{"formula": "tetragonal La8O8Te3S", "sg": "P4/mmm, #123", "xc": "PBEsol", "computed energy gap [eV]": 2.0}
{"formula": "trigonal Zr2SnS2Se4", "sg": "P3m1, #156", "xc": "vdW-DF-cx", "computed energy gap [eV]": 0.3}
{"formula": "orthorhombic Ba3CaTe2Se2", "sg": "Ima2, #46", "xc": "HSE12s", "computed energy gap [eV]": 2.4}
{"formula": "triclinic C12H10As2Te2", "sg": "P1, #1", "xc": "r²SCAN+D3(BJ)", "computed energy gap [eV]": 1.0}